Task: estimate the DFT-PBEsol result for LiYNiSi (F4̄3m).
Answer: hole mass (harmonic mean over directions) 0.392 m_e, shear modulus (Hill average) 50.57 GPa, Young's modulus (Hill average) 130.6 GPa, elastic constant C11 185.7 GPa and elastic constant C12 63.95 GPa